Simulation summary

[PBEsol on HSE06 geometries] MgO (No. 225), complex of a fluorine dopant on an oxygen site and a magnesium monovacancy (F_{O}–V_{Mg}), charge +2, spin 3/2, about C2v symmetry, nucleus: O with 6 Mg at 2.08 to 2.14 Å, 5.12 Å from the atom with the most spin, mean of 2 alike (remark: HSE06, which gave the structure, may spread the hole too far): isotropic hyperfine interaction with the oxygen-17 nucleus = -0.38 MHz, A_dip(¹⁷O) (A∥ = A_iso + 2A_dip) = -1.88 MHz, ¹⁷O CQ = -0.64 MHz, spin density integrated over the atom's Voronoi cell = 0.044 electrons
[PBEsol] bare Ir(111) surface, band of the symmetric C-H stretch of CH3 bonded to C (one mode per cell) at the reacting site before the step Et* + H* → C2H6 (earlier: C2H6 dissociates at a bond to H), 1.0 nm² cell (remark: not checked against measurements): IR intensity per cell from the dynamic dipole normal to the surface = 4.8 km/mol
[ωB97M-V//ωB97X-D3(BJ)] gas-phase reaction of Al(CH3CH(CH3)O)(CH3)2 with CH3OH to form Al(CH3O)(CH3)2 and CH3CH(CH3)OH: molar reaction enthalpy ΔrH at T = 298 K = 1.2 kJ/mol, reaction Gibbs energy ΔrG at 100 °C and 1 bar = -0.9 kJ/mol, reaction Gibbs energy ΔrG at 200 °C and 1 bar = -2.0 kJ/mol, reaction Gibbs energy ΔrG at 300 °C and 1 bar = -3.2 kJ/mol, reaction Gibbs energy ΔrG at 400 °C and 1 bar = -4.5 kJ/mol
[r2SCAN] N_O defect near the interface between amorphous HfO2 and the amorphous In3GaZn2O8 beneath it, 0.5 Å into the amorphous In3GaZn2O8 from interface 1, at a site bonded to 1 Ga + 1 Hf + 1 Zn (remark: one site in one model; a metastable level in HSE06; the glass itself may hold the carrier; includes a wider rearrangement of the stack; not converged with the cell's size; its depth differs with its charge; the same calculation in HSE06 missed its lab check): thermodynamic charge-state transition energy (+5/+4) measured from the valence band top of amorphous In3GaZn2O8 = 1.06 eV, thermodynamic charge-state transition energy (+4/+3) measured from the valence band top of amorphous In3GaZn2O8 = 0.45 eV
[r²SCAN with semicore states] a-InGaZnO4 obtained at a quenching rate of 3 K ps⁻¹, O atom (bonded to 1 In and 2 Ga at 1.83 to 2.31 Å), defect-free, quenched sample 6 (remark: such values missed their lab check; a learned potential made the glass; the sign means little, as η is near 1): ¹⁷O quadrupolar coupling constant C_Q = -4.17 MHz
[PBEsol + harmonic transition-state theory on rescaled r²SCAN geometries and vibrations] W (No. 223), diffusion of interstitial sulfur (remark: not checked against measurements; most of the impurity would be trapped at vacancies, so a measured diffusivity would be lower): common logarithm of the diffusion constant in m² s⁻¹ at 100 °C = -17.6, common logarithm of the diffusion constant in m² s⁻¹ at 400 °C = -12.4, common logarithm of the diffusion constant in m² s⁻¹ at 800 °C = -10.0, diffusion activation energy Q (from the slope of the Arrhenius plot at 400 °C) = 0.86 eV, log10 of the diffusion pre-exponential factor D0 (m²/s) at 400 °C = -6.0
[harmonic transition-state theory on RPBE//rev-vdW-DF2] the reaction WOF4* → WOF3* + F* on Si-terminated tetragonal WSi2(112) precovered with 5.6 I per nm², 1.24 nm² cell (remark: the surface itself rearranges; the layer has a lower arrangement that the search missed; the layer rearranges into a higher form than its reference, and a lower one may exist; may include a further rebuilding of the surface; may be too fast, as any rise to the separated fragments isn't counted; the reactant is unbound in this method, so this means little): lg(k_fwd/s⁻¹) at 200 °C = -6.0, lg(k_fwd/s⁻¹) at 300 °C = -2.8, lg(k_fwd/s⁻¹) at 400 °C = -0.6
[PBEsol ΔSCF on r²SCAN geometries] diamond cubic Si (Fd-3m), Au on Si's site next to interstitial Li, charge -2, atom: Si with 3 Si at 2.33 to 2.36 Å, 1 Au at 2.40 Å and 1 Li at 2.69 Å, 2.4 Å from the defect (remark: such values missed their lab check; one k-point can split like atoms by about 0.3 eV; the frozen core may make Si's shifts 10 to 20% too large): Si 2p core-electron binding energy shift (ΔCEBE) relative to the pristine lattice = -1.01 eV
[rev-vdW-DF2] cyclo[CH(SiI)CHCHCHCH] adsorbed on the mixed Mo/Si termination of tetragonal-phase MoSi2(110) (remark: some starts fell apart, so it may be short-lived): minimum bond length from adsorbed-species iodine to surface molybdenum = 2.93 angstrom, minimum bond length from adsorbed-species silicon to surface molybdenum = 2.42 angstrom, shortest adsorbate-surface Si-Si bond length = 2.55 angstrom, minimum bond length from adsorbed-species carbon to surface molybdenum = 2.35 angstrom, minimum bond length from adsorbed-species carbon to surface silicon = 1.96 angstrom, internal I-Si bond length of the adsorbate = 2.76 angstrom
[harmonic transition-state theory on rev-vdW-DF2] SiHI(ads) → SiI(ads) + H(ads) on Ti5Si3(0001) with mixed Si/Ti termination (remark: this method missed its lab check on barriers; the program warned about an electronic state): lg(k_fwd/s⁻¹) at 200 °C = 4.3, lg(k_fwd/s⁻¹) at 300 °C = 5.9, lg(k_fwd/s⁻¹) at 400 °C = 7.0, log10(k_rev/s⁻¹) at 300 °C, per site at unit coverages = 0.6
[r²SCAN ΔSCF on r²SCAN+rVV10 geometries] β-Si3N4 (0001) surface holding 6.0 F atoms and 6.0 NH species per nm², C atom (bonded to H, O and 2 C) of intact adsorbed AlMe2(OiPr), coverage 0.67 per nm² (remark: not checked against measurements; at best metastable, as a reacted form is lower): chemical shift of the C 1s binding energy against C with H, O and 2 C neighbours in a free dimethylaluminium isopropoxide (DMAI) molecule = -0.88 eV, initial-state part of the C 1s shift (relative to C bonded to H, O and 2 C in gaseous AlMe2(OiPr)) = -0.08 eV, final-state shift ΔEf of the C 1s level relative to C bonded to H, O and 2 C in gaseous Me2Al(O-i-Pr) = -0.80 eV
[DD-r²SCAN] α-quartz SiO2 (No. 154), complex of a silicon monovacancy and hydrogen in an interstitial position (V_{Si}–H_{i}), net spin 1 μB at charge 0 and 0 μB at charge -1, in a metastable form at charge 0 and -1 (remark: such values missed their lab check): Franck–Condon relaxation energy in charge state 0 after a vertical transition from charge state -1 = 1.74 eV, mean number of phonons emitted (Huang–Rhys factor) on relaxing in charge state 0 from the charge -1 geometry = 47, accepting-mode phonon energy ħΩ for charge state 0, along the 0/-1 configuration coordinate = 32 meV, Franck–Condon relaxation energy in charge state -1 after a vertical transition from charge state 0 = 1.65 eV, mean number of phonons emitted (Huang–Rhys factor) on relaxing in charge state -1 from the charge 0 geometry = 38, accepting-mode phonon energy ħΩ for charge state -1, along the 0/-1 configuration coordinate = 37 meV
[r²SCAN+rVV10] clean rutile TiO2(110) surface, surface O atom (bonded to 3 Ti, and to Hf of the adsorbate; 1.2 Å below the adsorbate-free surface's top heavy atom) beside reacted Hf(NMe2)4 (split into C6H18HfN3 (on O and Ti) and C2H6N (on Ti)), coverage 0.87 per nm² (remark: other products may be lower): minimum O–Ti bond length = 1.96 angstrom, d_max(O–Ti) = 2.17 angstrom, oxygen–hafnium bond distance to the adsorbate = 2.29 angstrom
[r2SCAN] diffusion of Pt along the (10-12)[1-210] symmetric tilt GB in hcp Ru (remark: this method missed its lab check): activation enthalpy of diffusion in the [1-210] direction, including any defect formation enthalpy = 3.85 eV, activation enthalpy of diffusion in the [10-1-1] direction, including any defect formation enthalpy = 4.14 eV, activation energy difference relative to bulk diffusion, along the easiest direction = -1.17 eV, Qgb − Qv + E_seg (minimum over directions, E_seg < 0 for segregation) = -1.36 eV
[r²SCAN+rVV10] lone Zn adatom on a coherently strained 2 ML Zn overlayer on Cu(100) (remark: not checked against measurements; a lower route may have been missed; the adatom is metastable, as it's lower once it enters or rearranges the surface; it may sink or react before it hops; the adatom is partly embedded, or the surface buckles under it; probably depends on the cell's size; the added element's arrangement is assumed): lowest hopping diffusion barrier = 0.218 eV, hopping diffusion barrier along the second easiest direction = 0.337 eV
[r²SCAN with a full core hole] amorphous Ga-Zn oxide (Ga:Zn = 1:1), O atom (of a hydroxyl; neighbours Ga at 1.83 Å (which has 4 O), Zn at 2.00 Å (4 O); H at 1.035 Å; 1.04 Å from the defect) at interstitial H (charge +1; as a hydroxyl; nearest metals Ga at 2.3 Å, Zn at 2.3 Å, Ga at 2.4 Å, Ga at 2.6 Å and Zn at 2.8 Å), 1 eV broadening, energy scale calibrated to ZnO's measured peak (remark: such values missed their lab check; a learned potential made the glass): rising-edge energy at 0.25 Mb in the O K-edge absorption spectrum = 533.53 eV, centroid energy of the O K-edge absorption spectrum between 528 and 548 eV = 539.70 eV, O K-edge XANES peak energy (peak 1 of 2) = 537.2 eV, O K-edge absorption peak energy (2nd of 2 peaks) = 540.3 eV
[HISS] cubic Y2O3, tin dopant on an yttrium site (Sn_{Y}), on the Y site with 6 O neighbours at a mean 2.28 Å, net spin 1 μB at charge 0 and 0 μB at charge -1 (remark: one charge is never the lowest (negative U); the host also self-traps holes; such barriers missed their lab check, and real ones can be far lower): Eb,p (classical, CC diagram, q = -1 before capture) = 1.54 eV, Marcus barrier for valence-band hole capture by the -1 charge state = 1.17 eV
[ωB97X-D3(BJ)] intermediate of the gas-phase ligand exchange Rh(hfac)(CO)2 + AlCl3 → RhCl(CO)2 + Al(hfac)Cl2, singlet, with both the old and the new bonds; hfac: hexafluoroacetylacetonate: distance between the Rh and O atoms whose bond is broken in the reaction = 2.09 angstrom, Rh-O MBO (bond broken on reaction) = 0.18, distance between the Al and Cl atoms whose bond is broken in the reaction = 2.22 angstrom, Al-Cl MBO (bond broken on reaction) = 0.76, Rh–Cl distance (bond formed in the reaction) = 2.41 angstrom, Mayer bond index of the Rh-Cl bond that the reaction creates = 0.48
[HSE06 on r²SCAN geometries] amorphous gallium-zinc oxide (1:2 Ga:Zn), O atom (bonded to 2 Ga and 2 Zn; to 1 Ga and 2 Zn without the defect; 3.75 Å from the defect) at an O vacancy (charge +2; the missing O was bonded to 1 Ga and 2 Zn; nearest metals Ga at 1.9 Å, Zn at 2.6 Å, Zn at 3.0 Å, Ga at 3.0 Å and Zn at 3.6 Å) (remark: such values missed their lab check; a learned potential made the glass): ¹⁷O quadrupolar coupling constant C_Q = 3.02 MHz
[RPBE ΔSCF on r²SCAN+rVV10 geometries] pristine Rh(111), N atom (bonded to 2 C and Hf, and to Rh of the surface; one of 2 alike) of intact adsorbed HfCp(NMe2)3, coverage 1.01 per nm² (remark: not checked against measurements; partly dissociated, with a bond stretched by over 18%): core-level N 1s binding-energy shift (relative to N bonded to 2 C and Hf in gaseous HfCp(NMe2)3, a mean over 3 such atoms, after adding the adsorbate-free surface's work function) = 0.79 eV
[optB86b-vdW on r²SCAN geometries] Ru2Al3 (No. 139), beryllium diffusion via vacancies, on Al's site, paired with a vacancy of Al (remark: not checked against measurements; activation energies built on it missed their lab check): in-plane migration barrier, (001) plane = 0.86 eV, upper bound on the barrier to 3D long-range migration, Em = 3.34 eV, highest saddle-point energy for solute jumps, relative to the most stable solute–vacancy pair = 0.86 eV
[r²SCAN-D4/SMD//B3LYP-D4] cleavage of the Zr-O bond in ZrF3-OSi(OH)3 (a model cluster for Zr silicate) by aqueous HCl, 3 further explicit waters, etchant at 1 mol/L, its parts already together, a path on which the metal first binds the new group (remark: this method missed its lab check; in ωB97M-V/SMD it lies below a neighboring minimum, so is no barrier from that side; includes the metal's uptake of water; the metal may hold too few waters; forms with a further bridge, which can be much lower, were left out): ΔG‡(TS2, H transfer) measured from the separated reactants at 25 °C = -62.8 kJ/mol
[r²SCAN+rVV10] GeH4 adsorbate on a clean InP(110) substrate, coverage 0.68 per nm², intact (remark: this method missed its lab check): ΔE_ads (negative means binding) = -0.37 eV
[r²SCAN on HSE06 geometries] 4H-SiC (No. 186), complex of a magnesium dopant on a silicon site and oxygen in an interstitial position (Mg_{Si}–O_{i}), 4H polytype, charge +1, spin 1/2, on the quasi-cubic site of Si, about C1 symmetry, nucleus: Mg with 1 O at 1.99 Å and 4 C at 2.02 to 2.46 Å, part of the defect, 2.1 Å from the atom with the most spin (remark: the isotropic part lacks core polarization): ²⁵Mg isotropic hyperfine coupling constant = 5.30 MHz, anisotropic ²⁵Mg hyperfine coupling constant b (A∥ = a + 2b) = -3.75 MHz